TaIrO4 in I4_1md, no. 109 / DFT-r2SCAN / net spin moment: 0.0 Bohr magnetons per atom